Simulation summary

At the rev-vdW-DF2//r²SCAN+rVV10 level, a neutral S atom on N's site in clean InN(10-10) (1.61 nm² cell) (remark: r2SCAN+rVV10 missed its lab check; may include the trapping of the dopant's carrier) shows an energy change on moving the atom from the sixth layer to the top layer of -1.49 eV, an E_seg (layer 6 → layer 2), negative if favorable of 0.13 eV, a segregation energy from the sixth atomic layer to the third atomic layer, negative if favourable of -0.45 eV and a segregation energy from the sixth to the fourth atomic layer, negative if favourable of 0.01 eV.
According to LAK on r²SCAN geometries, an O atom (neighbours Ga at 1.84 Å (which has 4 O), Zn at 1.93 Å (4 O), Zn at 2.04 Å (4 O); 2.97 Å from the defect) at an O vacancy holding one H (charge -1; as H on metal; the missing O was bonded to 1 Ga and 3 Zn; nearest metals Zn at 1.6 Å, Zn at 1.8 Å, Ga at 1.9 Å, Zn at 2.0 Å and In at 3.4 Å) in amorphous InGaZnO₄ (remark: such values missed their lab check; a learned potential made the glass; metals trap two of the electrons, and in HSE06 such forms are almost never as stable as charge +1; the sign means little, as η is near 1) has a ¹⁷O quadrupole coupling constant (C_Q) of -3.60 MHz and an asymmetry parameter η of the electric field gradient tensor of 0.94.
According to TASK, a regular Si atom (as a self-trapping site) near the interface of La-doped HfO2/SiO2 on Si(001) (2.0 Å into the amorphous SiO2 from interface 4, the lower (001) face of Si against SiO2, at a site bonded to 4 O) (remark: one site in one model; shallow levels aren't counted) has a q for all E_F within the Si band gap of 0.00 e.
According to r²SCAN+rVV10, Na-substituted wurtzite Zn₀.₆₇Mg₀.₃₃O, 8.33% on cation sites, with 4.17% of O sites vacant to compensate (stress-free, one quasi-random Zn28Mg16Na4O46 cell, lowest unconstrained path found for polarization reversal in 48 formula units) (remark: not checked against measurements) has a polarization switching barrier of 42.3 meV per formula unit.
At the DFT-r2SCAN level, the vacancy-iron pair (V_Ga–Fe_Ga) in hexagonal gallium nitride (in its lowest form at each charge) (remark: the spin is unsure; not checked against measurements) shows a lowest principal elastic dipole moment at charge 0 (positive sign: defect expands the lattice) of 1.7 eV, a second-largest principal component of the elastic dipole tensor for charge state 0 (positive if the defect expands the lattice) of 2.6 eV and a largest eigenvalue of the defect force-dipole tensor at charge 0 (positive when the defect expands the lattice) of 3.6 eV.
According to PBEsol + Kubo-Greenwood, a-Mo₃₆Si₂₄C₄₀ (melt-quenched, atoms at rest) (remark: the same calculation in r2SCAN missed its lab check on glasses; glasses richer in Si come out far too low; some light atoms bonded to each other; a learned potential made the glass) has a residual resistivity ρ_0 of 245 μΩ·cm.
According to rev-vdW-DF2, the reaction CH3Br* → CH3* + Br* on Si-terminated HfSi(210) (axes b < c < a) (remark: this method missed its lab check) has a barrier height from the adsorbed reactant to the transition state of 0.62 eV and a transition-state energy relative to the gas-phase reactant of -0.25 eV.
At the r²SCAN molecular dynamics level, a recoiling Te atom in Sb2Te3 (tetradymite structure, bonded to 6 Sb, 140-atom cell at 0 K, at r2SCAN+rVV10's lattice, kicked about 3° off [0001], 48° from pointing at a bonded neighbour, on a line that passes 2.4 Å from the Sb atom 2.1 Å ahead, one trajectory after a recoil of 10.9 eV) shows a recoil atom kinetic energy after 78.72 fs of 2.72 eV, a recoil atom kinetic energy after 115.95 fs of 1.59 eV, a recoil atom kinetic energy after 175.71 fs of 0.39 eV, a recoil atom kinetic energy after 265.71 fs of 0.19 eV and a recoil atom kinetic energy after 393.21 fs of 0.11 eV.
At the r²SCAN-D4/SMD//B3LYP-D4 with 12 explicit outer waters level, the single-electron reduction of the [TiF₂(OH)₃(H₂O)]⁻ monoanion to the [TiF₂(OH)₃(H₂O)]²⁻ dianion in aqueous solution (remark: the method's mean absolute error on like measurements is 0.30 V) shows a standard potential E° vs. SHE of -1.39 V.
According to harmonic transition-state theory on optB88-vdW//rev-vdW-DF2, AlBr₂* dissociation to AlBr* + Br* at the (110) surface of tungsten (remark: the same calculation in rev-vdW-DF2 missed its lab check on barriers) has a log10 of the reverse rate coefficient in s⁻¹ per surface site at 300 °C, for unit coverages of the reacting species of 9.3.
At the harmonic transition-state theory on RPBE//rev-vdW-DF2 level, adsorbed N₂H₄ → adsorbed NH₂NH + adsorbed H on Ru(0001) bearing 1.9 adsorbed chd per nm² (1.59 nm² cell, chd: 1,3-cyclohexadiene) shows a log10 of the rate constant of the forward reaction in s⁻¹ at 200 °C of 7.5, a log10 of the rate constant of the forward reaction in s⁻¹ at 300 °C of 8.6, a log10 of the rate constant of the forward reaction in s⁻¹ at 400 °C of 9.3 and a log10 of the reverse rate coefficient in s⁻¹ per surface site at 300 °C, for unit coverages of the reacting species of 1.0.
According to r²SCAN + one-dimensional multiphonon theory with HSE06 coupling, As on Al's site in wurtzite AlN [P63mc] (net spin 0 μB at charge 0 and 1 μB at charge -1) (remark: one charge is never the lowest (negative U); the carrier changes its orbital on the way; from an extrapolated curve; depends on where the coupling is taken; such values missed their lab check badly, and real capture can be far faster) has a direct multiphonon electron capture cross-section at 300 K, charge state 0 of 6.8e-16 cm².
According to DFT-r2SCAN, an O atom (bonded to 1 Ga and 3 Zn; 2.56 Å from the defect) at an O vacancy holding two H (charge 0; as two H on metals; the missing O was bonded to 2 In and 2 Zn; nearest metals Zn at 1.8 Å, In at 2.2 Å, In at 2.4 Å, Zn at 2.6 Å and Ga at 3.3 Å) in amorphous In-Ga-Zn-O (In:Ga:Zn = 1:1:2) (remark: not checked against measurements; a learned potential made the glass; with the core hole its sign may differ) has an initial-state chemical shift of the O 1s binding energy from its mean in the defect-free film of 0.80 eV and an initial-state ΔBE(O 1s) vs. the same atom without the defect of 0.35 eV.
According to harmonic transition-state theory on optB88-vdW//rev-vdW-DF2, the reaction AlH2(CH3)* → AlH2* + CH3* on Al/Ru-terminated RuAl(110) (remark: the same calculation in rev-vdW-DF2 missed its lab check on barriers; a bond is so stretched that an adsorbate may be little more than its pieces; the barrier may be far too high, as the path may not begin at the reactant's lowest pose; no saddle, as the path falls straight to the products) has a log10 of the rate constant of the forward reaction in s⁻¹ at 200 °C of -0.8, a log10 of the rate constant of the forward reaction in s⁻¹ at 300 °C of 1.4 and a log10 of the rate constant of the forward reaction in s⁻¹ at 400 °C of 2.9.
According to LDA on PBEsol geometries, a-Ni₂Si (melt-quenched, begun with parallel moments) (remark: a learned potential made the glass) has a N(E_F) of 0.50 states/(eV atom) and an energy above the Pnma crystal of 0.145 eV/atom.
According to PBEsol ΔSCF on r²SCAN+rVV10 geometries, a surface O atom (bonded to Si, and to Sn of the adsorbate; 0.3 Å below the adsorbate-free surface's top heavy atom) beside the adsorbed product of the step O-SnMe(NMe2)2* + O3 → O-Sn(NMe2)2(OOOMe)* (earlier: SnMe(NMe2)3 binds at O-H and loses NMe2 as HNMe2) on (101)-oriented α-cristobalite SiO₂ with a single-silanol surface concentration of 4.9 × 10¹⁴ cm⁻² (coverage 0.61 per nm²) (remark: its lab check passed, but had no case like this; the product may have lower forms) has an O 1s binding energy (referenced to the vacuum level of the adsorbate-free surface, calibrated to one measured line) of 537.11 eV and an O 1s binding energy shift relative to the substrate peak of -0.83 eV.
At the r²SCAN+rVV10 level, a freestanding corundum-type Ga₂O₃ (α phase, R3̄c) nanosheet with (101̄0) faces and a thickness of 10 cation layers (indexed on a 5.0 × 5.0 × 13.4 Å cell, with 7 H2O taken up on each face per 67 Å² cell) (remark: not checked against measurements; some molecules are loosely bound and turn easily; sensitive to the arrangement of H) shows a bulk-referenced out-of-plane strain between cation planes 7 and 8 (labeled from the higher-vacuum-level side) of 0.5 %, a bulk-referenced out-of-plane strain between cation planes 8 and 9 (labeled from the higher-vacuum-level side) of -0.9 % and a bulk-referenced out-of-plane strain between cation planes 9 and 10 (labeled from the higher-vacuum-level side) of 2.4 %.
According to optB88-vdW//rev-vdW-DF2, COOH adsorbed on Rh(111) precovered with 9.9 F per nm² (1.01 nm² cell) (remark: the same calculation in rev-vdW-DF2 missed its lab check on clean surfaces) has an E_form (ref. H₂O(g), CH₄(g), H₂(g)) of 1.05 eV and an adsorption energy relative to that on the clean surface (positive = destabilized) of -0.03 eV.
At the HSE06 on r²SCAN+rVV10 geometries level, La,Nb-codoped polar orthorhombic ZrO₂ (Pca2₁) with 6.25% La and 6.25% Nb on the cation sites (clamped to the polar phase's (001) plane at +2% biaxial strain, in its own lowest orientation, one quasi-random Zr28La2Nb2O64 cell) (remark: not checked against measurements) shows a computed band gap (counting any defect levels) of 4.70 eV.
According to HSE06 ΔSCF, a Si atom (bonded to 1 H at 1.49 Å and 3 Si at 2.32 to 2.33 Å; bonded to the added H; 2.0 Å into the Si from the interface) at a Si vacancy with added H (charge -1; 3.0 Å into the Si from the interface) in a stack of SiO2 on Si(001) (model 3) (remark: atoms' shifts narrowly missed their lab check; one small model of the interface; atoms move off their sites; the frozen core made Si's shifts 12% too large in test molecules) has a Si 2p core-level shift (CLS) referenced to the same atom in the defect-free cell of -0.37 eV.
According to PBEsol on HSE06 geometries, a mercury dopant on a silicon site (Hg_Si) in 4H-silicon carbide [P6₃mc] (4H polytype, charge +1, spin 3/2, on the hexagonal site of Si, about C3v symmetry, nucleus: Hg with 4 C at 2.18 to 2.19 Å, part of the defect, 2.18 Å from the atom with the most spin) (remark: the isotropic part lacks core polarization) has a ¹⁹⁹Hg isotropic hyperfine parameter a of -374 MHz and an anisotropic ¹⁹⁹Hg hyperfine constant b (A∥ = a + 2b) of -2.50 MHz.
According to HSE06-D3(BJ)//r²SCAN+rVV10, the reaction Ca* + 2 F* + 2 PMe3(g) → Ca vacancy + CaF2(PMe3)2(g) at a top Ca atom (originally bonded to 7 F) on CaF₂(111) (1.52 nm² cell) (remark: not checked against measurements) has an overall reaction energy, normalized per atom removed of 4.76 eV.
According to r²SCAN ΔSCF on r²SCAN+rVV10 geometries, a surface Ti atom (bonded to 3 N, and to 2 O of the adsorbate; 0.8 Å above the adsorbate-free surface's top heavy atom) beside intact adsorbed O2 on (111)-oriented TiN with one NH on every N site of the next growth layer (coverage 1.08 per nm²) (remark: its lab check passed, but had no case like this; an idealized termination; its calibration, in a metal, may not carry over; a bond of the surface opens) has a BE(Ti 2p3/2) relative to the Fermi edge with single-line experimental calibration of 455.67 eV.
At the transition-state theory on RPBE level, a single Ti adatom on Co(0001) under 3% of biaxial tension (remark: not checked against measurements) shows a hopping rate per path in the easiest direction at 25 °C of 1.5e+09 s⁻¹, a hopping rate per path in the easiest direction at 100 °C of 7.4e+09 s⁻¹, a hopping rate per path in the easiest direction at 250 °C of 4.5e+10 s⁻¹ and a hopping rate per path in the easiest direction at 400 °C of 1.2e+11 s⁻¹.